Computed values

AuBaO2 (space group P6_3/mmc, no. 194)
functional: DFT (r2SCAN)
electronic DOS in a window of about ±0.4 eV centered on the Fermi energy: 1.118 states/eV per atom

SrRhGa3 (space group I4mm), (100) surface, 10.8 Å film
functional: DFT-PBEsol
workfunction: 3.69 eV